Simulation summary

| Crystal | Case | Functional | Remark | Result |
|---|---|---|---|---|
| amorphous HfO2 with 6.7 OH/nm² | HfCl4 adsorbed on a full inhibitor layer of acetylacetone (enol) (bound by Hacac + OH* → C5H7O2* + H2O; 3.3 per nm²), 1.19 nm² cell | transition-state theory on ωB97M-V//r²SCAN+rVV10 | not checked against measurements; one patch of a glass that a learned potential made; the adsorbed precursor has a lower state, perhaps behind a barrier; with estimated vibrations | Arrhenius activation energy of molecular desorption (250 °C) 0.73 eV; log10 of the rate constant of molecular desorption in s⁻¹ (150 °C) 9.4; log10 of the rate constant of molecular desorption in s⁻¹ (250 °C) 11.1; log10 of the rate constant of molecular desorption in s⁻¹ (350 °C) 12.3 |
| clean Ru(0001) | bis(cyclopentadienyl)nickel adsorbed on a full inhibitor layer of aniline (bound by aniline → C6H6N* + ½ H2; 1.9 per nm²), 1.57 nm² cell | transition-state theory on r²SCAN+rVV10 | not checked against measurements; with estimated vibrations | Arrhenius activation energy of molecular desorption (250 °C) 0.78 eV; log10 of the prefactor of molecular desorption in s⁻¹ (250 °C) 16.7; log10 of the rate constant of molecular desorption in s⁻¹ (150 °C) 7.3; log10 of the rate constant of molecular desorption in s⁻¹ (250 °C) 9.2; log10 of the rate constant of molecular desorption in s⁻¹ (350 °C) 10.3 |